With r²SCAN+rVV10, we obtain for LiC8I (space group P3, no. 143) a net magnetization of 0.00 μB per atom. Calculations on Rb5Co2S5 (space group P2_1/m, no. 11) with r²SCAN yield a net magnetization of 0.08 μB per atom. Calculations on BiCuF6 (space group P21/c) with r²SCAN yield a density ρ of 5.28 g/cm³ and an E_coh per atom of 3.53 eV atom⁻¹. Calculations on Rb2CuMnCl6 (space group P4_2/mnm, no. 136) with PBE yield a formation energy from the elements of -1.35 eV atom⁻¹. With r²SCAN, we obtain for LiSiON (space group Iba2, no. 45) a volume of 10.1 Å³/atom. With r²SCAN+rVV10, we obtain for KNa2Cu3Te3 (space group P6_3/mmc, no. 194) a density ρ of 4.91 g/cm³, an energy above the convex hull of competing phases of 28 meV per atom and an E_coh per atom of 3.18 eV atom⁻¹. Calculations on YAgS2 (space group P2_12_12_1, no. 19) with r²SCAN yield a formation energy from the elements of -1.56 eV atom⁻¹. Calculations on ZrGeTe4 (space group Cmc2_1, no. 36) with PBE yield a net magnetization of 0.00 μB per atom.